| Compound | Space group | Case | Method | Median free path (heat carriers) [nm] | Median speed (heat carriers) [km/s] | Median lifetime (heat carriers) [ps] |
|---|---|---|---|---|---|---|
| AsP3 | Cm | evaluated at temperature T = 600 K | r2SCAN+rVV10 | 31 | 3.0 | 9.3 |
| AgScP2O7 | P21/c | evaluated at temperature T = 300 K | r2SCAN meta-GGA | 1.2 | 1.4 | 0.79 |
| SmSF | P4/nmm | evaluated at temperature T = 300 K | r2SCAN meta-GGA | 26 | 2.8 | 8.8 |
| xenotime-type scandium arsenate | - | evaluated at temperature T = 300 K | r2SCAN meta-GGA | 25 | 3.6 | 5.0 |